InAlPSb [P3m1] by QSGW => calculated Eg 1.1 eV
monoclinic ZrTi2PtSi4 [Pm, monoclinic], +1.6% equibiaxial strain in (001), other strain components zero by r²SCAN => calculated Eg 0.0 eV
monoclinic Ag2AsF8 [C2/m, monoclinic] by HSE06+D3(BJ) => calculated Eg 0.0 eV
monoclinic CoPtAl2 [P21, monoclinic], +1.5% uniaxial strain parallel to [100] by HSE => calculated Eg 0.0 eV
monoclinic Fe2S3N [Pm, monoclinic] by HSE (remark: doubtful) => calculated Eg 0.5 eV
triclinic C44H34N2Se6 [P-1, triclinic] by HSE06+D3(BJ) => calculated Eg 0.0 eV
rhombohedral Sn2BiNbO6 [R3, rhombohedral], +1.5% uniaxial strain parallel to [11-20] by GW (G0W0 from r²SCAN) => calculated Eg 3.0 eV
AlBN2 [Pmm2], at 8 GPa by HSE => calculated Eg 3.7 eV
NbRuMo4 [Cmmm] by vdW-DF-cx => calculated Eg 0.0 eV
orthorhombic Al3N2P [Cmc21, orthorhombic] by mBJ => calculated Eg 3.5 eV
orthorhombic Au2ScInS4 [P2221, orthorhombic] by DFT-LDA => calculated Eg 1.0 eV
CsPbSb [P63mc] by r²SCAN0 (remark: doubtful: the step to a band edge, which was taken from another method's bands, may not hold here) => calculated Eg 1.1 eV